Calculated properties

r²SCAN+rVV10 gives a neutral In atom on Si's site in bare Si(001)-2×1 in a supercell containing four dimers (1.18 nm² supercell) a mean bond length ⟨d(In–host)⟩ for In at a site in the 6th atomic layer of 2.54 Å and a mean nearest-neighbour In–host distance in the ninth atomic layer of 2.53 Å.